DFT results

[DFT (r2SCAN)] Hf₂Mn₂Zn (Immm): V/N = 15.9 Å³ per atom